Simulation summary

According to r2SCAN+rVV10, In2KRbBr4 (P2/m) has an In 5p orbital occupancy per atom of 0.8, a Br 4p orbital occupancy per atom of 5.6 and an occupied Br 4p band center relative to the valence band maximum of -2.13 eV. According to HSE06 hybrid DFT, CaCoTe$_{2}$O$_{8}$ (Cmmm) has a calculated E$_{g}$ (direct) of 2.29 eV and a calculated band gap with SOC of 1.97 eV.